crystal, space group, functional, remark, ΔHf [eV atom⁻¹]
KZrF₅, Immm, DFT (PBEsol), -, -3.5
VSnTaS₆, P3m1, HSE06 hybrid DFT, doubtful: it includes the strain energy of another functional's geometry, -0.8
CsRb₃HFBr₂, Pm, r2SCAN+D3(BJ), doubtful: it includes the strain energy of another functional's geometry, -1.8
Au₄Ag₂ZnCd, I4/mmm, HSE06 hybrid DFT, -, -0.1
Zr₂N, Pnnm, RPA@r2SCAN, -, -1.3
Ti₂Pd₂Ni₂InAl, P-4m2, BEEF-vdW, -, -0.5
Ta₃Sn, P4/mmm, AM05, -, 0.0
NaZnSb, P-6m2, DFT (PBEsol), -, -0.2
InB₃N₂As₂, P3m1, HSE06 hybrid DFT, -, 0.2
Fr₂MoAgI₆, Fm-3m, HSE06 hybrid DFT, -, -1.0
Rh₄GaAl₃, P4/mmm, MS1, -, -1.1
TaNb, Fd-3m, PET-OMAD-S (machine-learned potential), -, 0.0
Li₂ThSnSe₄, P2/m, r2SCAN meta-GGA, -, -1.4
InBr₂Cl, P1, r2SCAN+rVV10, -, -1.3
Y3MoO6, R-3, r2SCAN meta-GGA, doubtful: it includes the strain energy of another functional's geometry, -3.4
AgRhS₂, R-3m, optB88-vdW, -, -0.6